First-principles data

Compound, Space group, Case, Functional, Result
Ba5S2Se4Sr, C2/m, -, MACE-MPA-0+D3(BJ) (machine-learned potential), shear modulus (Hill average) 25.72 GPa; Young's modulus (Hill average) 64.43 GPa; highest zone-centre vibration of the computed cell 215.9 cm⁻¹; energy of mixing from Ba3SSe2 and Sr3SSe2 in the P-3m1 structure 6.759 meV/atom; Poisson's ratio (Hill average) 0.253; longitudinal speed of sound in a polycrystal 4.065 km/s
Al4AsInSb4, R3m, in the unit cell of InGa4AsSb4, r2SCAN meta-GGA, lowest optical phonon at the zone centre (negative if imaginary) 32.17 cm⁻¹
C, R-3m, uniaxially strained by +2.4% along [0001], GFN1-xTB (tight binding), "energy relative to the unstrained cell 0.380 meV/atom; uniaxial stress, positive in tension 0.552 GPa"
B2Fe2Ni, P2/m, -, DFT-LDA, density of states within about 0.4 eV of the Fermi level 1.053 states/eV per atom; spin polarisation near the Fermi level -34.86 %; largest spin moment on one atom 1.322 μB